First-principles data

Calculations on Lu3Ru2Ge3 (space group Cmcm) (r2SCAN structure, axes a < b < c) with PBEsol yield a ballistic conductance per area (across the (001) plane) of 0.181 ×10¹⁵ S/m², a ballistic conductance per area (across the (100) plane) of 0.313 ×10¹⁵ S/m², a ballistic conductance per area (across the (010) plane) of 0.206 ×10¹⁵ S/m², a ballistic conductance per area (across the (110) plane) of 0.296 ×10¹⁵ S/m², a ballistic conductance per area (across the (101) plane) of 0.303 ×10¹⁵ S/m² and a ballistic conductance per area (across the (011) plane) of 0.198 ×10¹⁵ S/m².
Calculations on the gas-phase reaction Ga(SiH3)3 → Ga(SiH3)2 + SiH3 with CCSD(T)//PBE0-D3(BJ) (remark: not checked against measurements) yield a bond dissociation enthalpy at 298 K of 277.3 kJ/mol.